Computed values

TlC₂O₂ (space group C2/m) | r2SCAN+rVV10 | frequency of the lowest Γ-point optical mode: 48 cm-1 | maximum phonon frequency ω_max at Γ (with NAC): 1793 cm-1
Ir₂BeGa (space group Fm3̄m) | r²SCAN | frequency of the lowest Γ-point optical mode: 160 cm-1 | highest Γ-point phonon frequency without LO–TO splitting: 349 cm-1
InTeBr (space group P2₁/c) | r2SCAN+rVV10 | frequency of the lowest Γ-point optical mode: 29 cm-1 | maximum phonon frequency ω_max at Γ (with NAC): 224 cm-1 | minimum principal static dielectric constant ε_s,min: 5.77
CsAuSe₄ (space group C2/m) | r2SCAN+rVV10 | frequency of the lowest Γ-point optical mode: 35 cm-1 | maximum phonon frequency ω_max at Γ (with NAC): 279 cm-1